## a-InGaZnO4 at a low density of 5.24 g/cm³, O atom (bonded to 2 In and 1 Ga; to 1 In, 1 Ga and 1 Zn without the defect; 3.23 Å from the defect) at an O vacancy holding one H (charge +1; as H on metal; the missing O was bonded to 2 In and 2 Zn; nearest metals In at 2.2 Å, Zn at 2.3 Å, Zn at 3.2 Å, In at 3.3 Å and Ga at 3.5 Å)
DFT (r2SCAN) results
remark: not checked against measurements; a learned potential made the glass; includes a lasting rearrangement of the glass; without the cell's charged background, about 0.2 eV higher per unit of positive charge; with the core hole its sign may differ
initial-state O 1s binding-energy shift (relative to its element's mean in the defect-free film): 0.06 eV
initial-state O 1s binding-energy shift (relative to the same atom without the defect): 0.02 eV